optB86b-vdW gives ordered Ti2Ge0.5Si0.5 [P4/mcc] (remark: doubtful: it includes the strain energy of another functional's geometry) an enthalpy of formation of -0.62 eV atom⁻¹.

PBEsol predicts that Ba2Ag2S2Se [C2/m] has an enthalpy of formation of -1.22 eV atom⁻¹.

PET-OMAD-S+D3(BJ) (machine-learned potential) gives Hg6TeS5 [P1] an enthalpy of formation of -0.21 eV atom⁻¹.

PET-OMAD-S (machine-learned potential) gives La6SbBi5 [C2/m] (remark: doubtful: it relaxed to a cell whose proportions differ from the given one's by over 8%) an enthalpy of formation of -0.90 eV atom⁻¹.

optB86b-vdW gives Ba3Sr3Ir3Al2Ga [Cm] (remark: doubtful: it includes the strain energy of another functional's geometry) an enthalpy of formation of -0.43 eV atom⁻¹.

OFR2 gives RhPt3Zn4 [P4/mmm] (remark: doubtful: it includes the strain energy of another functional's geometry) an enthalpy of formation of -0.53 eV atom⁻¹.

SCAN predicts that AuCu5Sn6 [P-3m1] has an enthalpy of formation of -0.08 eV atom⁻¹.

LDA gives Zr3AlSe [Cmcm] (remark: doubtful: it includes the strain energy of another functional's geometry) an enthalpy of formation of -0.69 eV atom⁻¹.

r2SCAN+D4 gives ordered In0.4Ga0.2Al0.4As [Imm2] an enthalpy of formation of -0.47 eV atom⁻¹.

rMS-RPBEl gives YSc3Al4O12 [Pm] (remark: doubtful: it includes the strain energy of another functional's geometry) an enthalpy of formation of -3.14 eV atom⁻¹.

r2SCAN+rVV10 gives Y3RhNi [P21/m] an enthalpy of formation of -0.52 eV atom⁻¹.

r2SCAN+rVV10+SOC predicts that Ru5AuGa6 [Immm] (remark: doubtful: it includes the strain energy of another functional's geometry) has an enthalpy of formation of -0.35 eV atom⁻¹.